Simulation summary

Q: What does PBE+D3(BJ) give for I on the S site (IS) (next to 3 Mo) in trigonal W3MoS2Se6 (space group P3m1) (sublattice concentration 1/6)?
A: The a-axis length is 3.256 Å, the c-axis length is 25.56 Å, the average distance from the dopant site to its 3 nearest neighbors is 2.774 Å and the volume change per atom is 1.954 %.

Task: estimate the DFT (PBE) result for Ge on the Ga site (GeGa) in cubic GaSb (x_Ge = 25%).
Answer: theoretical energy of the lowest unoccupied state relative to the highest occupied state 0.000 eV

Task: estimate the PW91 result for the (001) surface of In (space group Fm-3m) (7.2 Å film) (remark: doubtful: it includes the strain energy of another functional's geometry).
Answer: E_surf 0.29 J/m²
Experiment gives In (I4/mmm) a mean surface energy of 0.63 J/m² (generally measured just below melting point).

Task: estimate the revPBE result for the (110) facet of altaite (PbTe) (thickness t = 7.0 Å).
Answer: theoretical band gap 0.00 eV
Experimentally, bulk PbTe (Fm-3m) has a band gap of 0.3 eV (298 K).

Q: What does DFT (PBEsol) give for P on the O site (PO) (4-fold site) in monoclinic AgCu7O4 (space group P2/m) (sublattice concentration 1/8)?
A: The a-axis length is 4.476 Å, the cell length b is 5.645 Å, the c-axis length is 6.574 Å, the average distance from the dopant site to its 4 nearest neighbors is 2.148 Å and the volume change per atom is 3.898 %.

Task: estimate the DFT (PBE) result for orthorhombic ordered W0.5Mo0.5N (space group Pmm2).
Answer: a-axis length 2.872 Å, cell length b 2.881 Å and c-axis length 4.980 Å

Q: What does vdW-DF give for a (010)-oriented monoclinic PdNiGe2 surface (space group P2_1/m) (thickness t = 5.2 Å)?
A: The work function is 4.33 eV.

Q: What does DFT (r2SCAN) give for a (110)-oriented tetragonal LiInO2 surface (space group I4_1/amd) (thickness t = 4.6 Å)?
A: The IP is 5.17 eV.